Computed values

ordered Si0.25Ge0.75S2 [C2] / PBE / S-site bond length averaged over the 2 nearest neighbours 2.231 Å
P2S3 (diphosphorus trisulfide) [P2_1/c] / PBE+D3(BJ) / S-site bond length averaged over the 2 nearest neighbours 2.152 Å